Calculated properties

Crystal  Symmetry  System  Theory  Remark  Initial-state O 1s BE shift vs. pristine bulk (one atom, 2.1 Å from defect center) [eV]  Initial-state O 1s BE shift vs. pristine bulk (one atom, 2.2 Å from defect center) [eV]  Initial-state O 1s BE shift vs. pristine bulk (one atom, 2.3 Å from defect center) [eV]  Initial-state O 1s BE shift vs. pristine bulk (one atom, 2.4 Å from defect center) [eV]  Initial-state O 1s BE shift vs. pristine bulk (one atom, 2.6 Å from defect center) [eV]  Initial-state O 1s BE shift vs. pristine bulk (one atom, 2.7 Å from defect center) [eV]
monoclinic hafnium dioxide  P21/c, no. 14  Sn incorporated on the Hf sublattice paired with N incorporated on the O sublattice (Sn_Hf–N_O), charge +1, on the O site with 3 Hf at 2.04 to 2.14 Å  DFT (r2SCAN)  such values missed their lab check  2.00  0.13  0.28  -0.21  0.42  0.20